Computed values

VIrSi [Pnma]
functional: r²SCAN
elastic constant (C44): 131 GPa
elastic constant (C55): 128 GPa
elastic constant (C66): 140 GPa

SnInZn<sub>2</sub>Rh<sub>4</sub> [P4/mmm]
functional: r²SCAN
field gradient Vzz (Sn): 0.42 ×10²¹ V/m²
field gradient's asymmetry (Sn): 0.00

K<sub>3</sub>FeS<sub>3</sub>O<sub>12</sub> [R-3]
functional: r2SCAN+U
formation energy: -1.92 eV/atom

Mn2Pd3Cu [Pmmm]
functional: r²SCAN
log moment slope with log volume: 0.37
hydrostatic bulk modulus: 149 GPa

CuCaO<sub>2</sub> [C2/m]
functional: HSE06
theoretical band gap: 3.57 eV
expt.: CuCaO2 (P4/mmm): band gap = 1.5 eV

C<sub>14</sub>H<sub>14</sub>N<sub>4</sub>O<sub>3</sub> [P-1]
functional: HSE06
theoretical band gap: 2.20 eV

Zn<sub>4</sub>AgPt [C2/m]
functional: r²SCAN
mean Bader basin volume (Pt): 19.6 Å³
mean Bader basin volume (Ag): 17.6 Å³
mean Bader basin volume (Zn): 12.5 Å³

Sr3Zn2Ga9 [Immm]
functional: r²SCAN
plasma frequency: 4.42 eV
rms Fermi velocity: 6.89 ×10⁵ m/s
resistivity times mean free path: 18.6 ×10⁻¹⁶ Ω m²
lowest plasma frequency: 3.88 eV
highest plasma frequency: 4.73 eV
resistivity times mean free path along best axis: 16.4 ×10⁻¹⁶ Ω m²

Sr<sub>3</sub>Li<sub>2</sub>Si<sub>2</sub> [Pbcm]
functional: HSE06
theoretical least direct gap: 0.71 eV
theoretical band gap with spin-orbit coupling: 0.71 eV

SrMg6Zn6 [Immm]
functional: r²SCAN
electrons per atom (filled shells, Zn 3d): 10
band centre from the Fermi level (filled shells, Zn 3d): -7.53 eV

Mo<sub>2</sub>V<sub>5</sub> [C2/m]
functional: r²SCAN
mean Bader charge (V): 0.37 e
mean Bader charge (Mo): -0.93 e

Rh4Zn2GaSn [P4/mmm]
functional: r²SCAN
electrons per atom (filled shells, Rh 4d): 8.6
band centre from the Fermi level (filled shells, Rh 4d): -2.71 eV
electrons per atom (filled shells, Zn 3d): 10
band centre from the Fermi level (filled shells, Zn 3d): -7.49 eV
electrons per atom (filled shells, Ga 4s): 1.2
band centre from the Fermi level (filled shells, Ga 4s): -7.64 eV

Ga<sub>4</sub>V<sub>2</sub>Er [I4/mmm]
functional: r²SCAN
absorption of a small sphere in water (400 to 700 nm): 11 μm²/μm³
absorption of a small sphere in water (700 to 1350 nm): 4.0 μm²/μm³

Al<sub>7</sub>Ni<sub>2</sub>Sr<sub>3</sub> [R-3m]
functional: r²SCAN
states at the Fermi level per eV per atom of its element (Sr 4d): 0.51
states at the Fermi level per eV per atom of its element (Ni 3d): 0.56
states at the Fermi level per eV per atom of its element (Al 3p): 0.41

Ta5W2 [R-3m]
functional: r²SCAN
absorption of a small sphere in water (400 to 700 nm): 14 μm²/μm³
absorption of a small sphere in water (700 to 1350 nm): 5.5 μm²/μm³

RhBi [Pnma]
functional: r²SCAN
mean Bader basin volume (Rh): 18.7 Å³
mean Bader basin volume (Bi): 22.4 Å³